DFT results

GaIr₄LiO₈ (No. 216) was studied in r2SCAN, where its calculated energy band gap equals 0.64 eV.